Simulation summary

spinel CdCr$_2$S$_4$ was studied in HSE06+D3 (remark: D3 may have made this false), where its static relative permittivity equals 9.9. Experimentally, it has a static permittivity of 9.66 (spinel, 79 K).
Within optB86b-vdW, EuGeK$_2$Se$_5$ (P2$_1$/c, #14) (remark: in its own antiferromagnetic order) is found to have a net spin moment of 0.00 μ_B/atom.
Within HSE06 with spin-orbit coupling, chalcopyrite GaLiTe$_2$ (on the r2SCAN+rVV10 structure) is found to have a calculated bandgap of 2.25 eV. When it is measured, the band gap is 2.31 eV (chalcopyrite).
Within MS2, AlB2-type B$_2$Sc is found to have a cell length a of 3.127 Å and a c-axis length of 3.527 Å. Measurements on it find a = 3.146, c = 3.518 Å (hexagonal).